Calculated properties

Crystal & Symmetry & System & Method & on-site IFC of Ag (softest axis) [eV/Å²] & Ag self-force constant in the principal direction of intermediate stiffness [eV/Å²] & Largest eigenvalue of the on-site force-constant matrix of Ag [eV/Å²] \\
\hline
wurtzite AlN & P6$_3$mc, #186 & silver at the aluminum position, charge state +1, 3 unpaired electrons & r2SCAN & 10.3 & 10.5 & 10.5 \\